Simulation summary

## La2AgPbSi2 (Imm2)
GGA-PBEsol results
volume per atom: 24.4 Å³ per atom